r²SCAN ΔSCF gives an O atom (of a hydroxyl; neighbours Ga at 1.85 Å (which has 4 O), In at 2.35 Å (6 O), In at 2.49 Å (6 O); H at 1.013 Å; 1.01 Å from the defect) at interstitial H (charge +1; as a hydroxyl; nearest metals Ga at 2.4 Å, In at 2.8 Å, Ga at 2.8 Å, In at 3.0 Å and Ga at 3.1 Å) in non-crystalline In-Ga oxide of metal composition In:Ga = 1:2 (remark: a learned potential made the glass; without the cell's charged background, about 0.2 eV higher per unit of positive charge) a core-level O 1s binding-energy shift (relative to its element's mean in the defect-free film) of 1.23 eV.
LAK ΔSCF on r²SCAN geometries predicts that an O atom (neighbours Ga at 1.81 Å (which has 3 O), Zn at 1.93 Å (4 O), Zn at 1.98 Å (4 O); 2.87 Å from the defect) at an O vacancy holding one H (charge +1; as H on metal; the missing O was bonded to 1 Ga and 3 Zn; nearest metals Zn at 1.9 Å, Ga at 2.0 Å, Zn at 2.0 Å, Zn at 2.4 Å and Zn at 3.1 Å) in non-crystalline Ga-Zn oxide of metal composition Ga:Zn = 1:5 (remark: not checked against measurements; a learned potential made the glass; without the cell's charged background, about 0.2 eV higher per unit of positive charge) has a core-level O 1s binding-energy shift (relative to its element's mean in the defect-free film) of -0.50 eV.
HSE06 ΔSCF on r²SCAN geometries gives an O atom (neighbours Ga at 1.90 Å (which has 4 O), Ga at 1.91 Å (4 O), Zn at 1.97 Å (4 O), Zn at 2.14 Å (5 O)) in amorphous Ga-Zn oxide (Ga:Zn = 2:1) (defect-free, quenched sample 6) (remark: not checked against measurements; a learned potential made the glass) a core-level O 1s binding-energy shift (relative to its element's mean in the defect-free film) of 0.77 eV.
PBEsol ΔSCF on HSE06 geometries gives an O atom (bonded to 3 Al at 1.79 to 1.86 Å; 2.7 Å from the defect's centre; 1.2 Å into the amorphous Al2O3 from the interface) at an O vacancy (charge 0; 1.1 Å into the amorphous In3GaZn2O8 from the interface) in a stack of amorphous In3GaZn2O8 with an amorphous Al2O3 overlayer (remark: atoms' shifts narrowly missed their lab check; one small model of the interface; includes a wider rearrangement of the stack; atoms move off their sites) a core-level O 1s binding-energy shift (relative to the same atom without the defect) of -0.10 eV, an initial-state part of the O 1s shift (relative to the same atom without the defect) of 0.06 eV and a final-state (screening) part of the O 1s shift (relative to the same atom without the defect) of -0.16 eV.
r²SCAN ΔSCF on HSE06 geometries predicts that an O atom (bonded to 3 In at 2.06 to 2.28 Å; 3.4 Å from the defect's centre; 5.4 Å into the amorphous In2O3 from the interface) at Al on In's site with added H (charge +1; 3.5 Å into the amorphous In2O3 from the interface) in a stack of amorphous In2O3 with an amorphous HfO2 overlayer (remark: atoms' shifts narrowly missed their lab check; one small model of the interface; includes a wider rearrangement of the stack) has a core-level O 1s binding-energy shift (relative to the mean line inside the amorphous In2O3 without the defect) of -0.16 eV.
HSE06 ΔSCF predicts that an added O atom (bonded to 2 Si at 1.59 to 1.68 Å with an angle of 138°; 0.8 Å into the Si from the interface) at a Si dangling bond (backed by three Si, a model of the Pb1 centre) with added O (charge +1; 0.8 Å into the Si from the interface) in a stack of SiO2-covered Si(001) (remark: atoms' shifts narrowly missed their lab check; one small model of the interface; the defect has rebonded away from its first site; includes this model's interface dipole) has a core-level O 1s binding-energy shift (relative to the mean line inside the amorphous SiO2 without the defect) of -0.59 eV.
PBEsol ΔSCF on HSE06 geometries gives an O atom (bonded to 2 Al at 1.80 to 1.83 Å and 1 Zr at 2.17 Å; 4.7 Å from the defect's centre; 0.1 Å into the amorphous ZrO2 from the interface) at an O vacancy (charge +2; 0.9 Å into the amorphous Al2O3 from the interface) in a stack of amorphous Al2O3 with an amorphous ZrO2 overlayer (remark: atoms' shifts narrowly missed their lab check; one small model of the interface; includes a wider rearrangement of the stack; atoms move off their sites) a core-level O 1s binding-energy shift (relative to the same atom without the defect) of 1.06 eV, an initial-state part of the O 1s shift (relative to the same atom without the defect) of 0.94 eV and a final-state (screening) part of the O 1s shift (relative to the same atom without the defect) of 0.12 eV.
r²SCAN ΔSCF on r²SCAN+rVV10 geometries gives an O atom (bonded to N, and to Hf of the surface) of intact adsorbed Co(CO)3(NO) on hydroxylated monoclinic HfO2(-111), with 2.3 terminal OH and 2.3 bridging OH per nm² (coverage 0.76 per nm²) (remark: not checked against measurements; a bond of the surface opens) a core-level O 1s binding-energy shift (relative to O bonded to N in gaseous Co(CO)3(NO)) of -2.37 eV, an initial-state part of the O 1s shift (relative to O bonded to N in gaseous Co(CO)3(NO)) of -1.07 eV and a final-state (screening) part of the O 1s shift (relative to O bonded to N in gaseous Co(CO)3(NO)) of -1.30 eV.
HSE06 ΔSCF on r²SCAN geometries predicts that an O atom (neighbours Ga at 1.87 Å (which has 4 O), Zn at 1.99 Å (4 O), Zn at 2.04 Å (4 O), Zn at 2.08 Å (4 O)) in amorphous Ga-Zn oxide (Ga:Zn = 1:1) (defect-free, quenched sample 8) (remark: not checked against measurements; a learned potential made the glass) has a core-level O 1s binding-energy shift (relative to its element's mean in the defect-free film) of 0.23 eV.
PBEsol ΔSCF on HSE06 geometries predicts that an O atom (bonded to 2 Ga at 1.82 to 1.97 Å and 1 Al at 1.84 Å; 1.8 Å from the defect's centre; 0.3 Å into the amorphous Al2O3 from the interface) at a Ga dangling bond (backed by two As and one O) (charge +1; 0.9 Å into the GaAs from the interface) in a stack of Al2O3 on Ga-terminated GaAs(001) (remark: atoms' shifts narrowly missed their lab check; one small model of the interface) has a core-level O 1s binding-energy shift (relative to the mean line inside the amorphous Al2O3 without the defect) of -0.48 eV, an initial-state part of the O 1s shift (relative to the mean line inside the amorphous Al2O3 without the defect) of 0.81 eV and a final-state (screening) part of the O 1s shift (relative to the mean line inside the amorphous Al2O3 without the defect) of -1.29 eV.
HSE06 ΔSCF on r²SCAN geometries gives an O atom (neighbours Ga at 1.87 Å (which has 5 O), In at 2.17 Å (5 O), In at 2.21 Å (6 O), In at 2.30 Å (5 O); 2.55 Å from the defect) at an O vacancy holding two H (charge 0; as two H on metals; the missing O was bonded to 3 In and 1 Ga; nearest metals In at 2.1 Å, Ga at 2.2 Å, In at 2.3 Å, In at 2.4 Å and In at 3.3 Å) in amorphous In-Ga oxide (In:Ga = 3:1) (remark: not checked against measurements; a learned potential made the glass) a core-level O 1s binding-energy shift (relative to its element's mean in the defect-free film) of -0.14 eV.
r²SCAN ΔSCF on r²SCAN+rVV10 geometries gives a surface O atom (bonded to 3 La, and to Si of the adsorbate; 0.7 Å above the adsorbate-free surface's top heavy atom; one of 2 alike) beside reacted Si2Cl6 (split into Cl4Si2 (on La and O) and 2 × Cl (on La)) on clean (0001) surface of hexagonal La2O3 (adsorption density 0.83 nm⁻²) (remark: its lab check passed, but had no case like this; the substrate's O line converged slowly; other products may be lower; a little less sure, as it converged slowly) a core-level O 1s binding-energy shift (relative to the substrate's own line) of 2.22 eV and a final-state (screening) part of the O 1s shift (relative to the substrate's own line) of 0.76 eV.
HSE06 ΔSCF gives an O atom (bonded to 3 Hf at 2.06 to 2.12 Å; 1.5 Å from the defect's centre; 5.9 Å into the amorphous HfO2 from the other interface) at interstitial H (charge +1; 4.7 Å into the amorphous HfO2 from the interface) in a stack of amorphous Al2O3 with an amorphous HfO2 overlayer (remark: atoms' shifts narrowly missed their lab check; one small model of the interface) a core-level O 1s binding-energy shift (relative to the mean line inside the amorphous HfO2 without the defect) of 0.31 eV.
HSE06 ΔSCF on r²SCAN geometries gives an O atom (neighbours Ga at 1.84 Å (which has 4 O), Ga at 1.88 Å (5 O), Zn at 2.02 Å (5 O), Zn at 2.25 Å (5 O)) in a-InGaZnO (In:Ga:Zn = 1:1:4) (quenched, defect-free, sample ID 6) (remark: not checked against measurements; a learned potential made the glass) a core-level O 1s binding-energy shift (relative to its element's mean in the defect-free film) of 0.08 eV.
HSE06 ΔSCF on r²SCAN geometries gives an O atom (neighbours Ga at 1.85 Å (which has 4 O), Zn at 2.09 Å (5 O), In at 2.10 Å (4 O); 3.0 Å from the defect) at an O vacancy holding one H (charge +1; as H on metal; the missing O was bonded to 3 In and 1 Ga; nearest metals Ga at 1.9 Å, In at 2.3 Å, In at 2.5 Å, In at 2.8 Å and In at 3.5 Å) in a-InGaZnO (In:Ga:Zn = 10:1:1) (remark: not checked against measurements; a learned potential made the glass; without the cell's charged background, about 0.2 eV higher per unit of positive charge) a core-level O 1s binding-energy shift (relative to its element's mean in the defect-free film) of 0.62 eV.
HSE06 ΔSCF on r²SCAN geometries gives an O atom (of a hydroxyl; neighbours Zn at 2.20 Å (which has 4 O), In at 2.24 Å (6 O), In at 2.26 Å (5 O); H at 0.968 Å; 0.97 Å from the defect) at interstitial H (charge -1; as a hydroxyl; nearest metals In at 2.6 Å, Zn at 2.6 Å, In at 2.7 Å, Ga at 2.8 Å and Ga at 3.0 Å) in a-InGaZnO (In:Ga:Zn = 3:2:1) (remark: a learned potential made the glass; it may ionize in a larger cell; metals trap two of the electrons, and in HSE06 such forms are almost never as stable as charge +1; without the cell's charged background, about 0.2 eV higher per unit of positive charge) a core-level O 1s binding-energy shift (relative to its element's mean in the defect-free film) of 1.42 eV.